DFT results

With DFT (r2SCAN), we obtain for O diffusion along the coincidence interface of Rh(111) with N-terminated wurtzite AlN(000-1) (periodic interface cell with 4:3 surface cells, 30° between the lattices, AlN strain -0.1% × -0.1%) (remark: this method missed its lab check; an idealized interface; metastable, as the host can rebuild around the defect) an energy of interstitial O above the most favourable O configuration there of 0.73 eV.